crystal  method  result
reaction TaNBr* → TaN* + Br* on N-terminated ε-TaN(10-11)  rev-vdW-DF2  tantalum-bromine distance in the activated complex (bond being broken) 3.33 Å; rigid-slab imaginary frequency at the first-order saddle point, given as a positive number 61 cm-1; net adsorbate charge at the transition state from Bader analysis -1.04 e; ZPVE correction to the forward barrier height -0.01 eV
conversion of Al(CH<sub>3</sub>CH(CH<sub>2</sub>)CH<sub>3</sub>)2 and TaBr<sub>5</sub> into Al(CH<sub>3</sub>CH(CH<sub>2</sub>)CH<sub>3</sub>)2Br and TaBr<sub>4</sub> (all adsorbed) on the aluminum-terminated (110) face of Al<sub>3</sub>Ta  rev-vdW-DF2  tantalum-bromine distance in the activated complex (bond being broken) 2.96 Å; TS Al···Br distance (bond formation) 3.95 Å; rigid-slab imaginary frequency at the first-order saddle point, given as a positive number 12 cm-1; net adsorbate charge at the transition state from Bader analysis -2.54 e; ZPVE correction to the forward barrier height 0.00 eV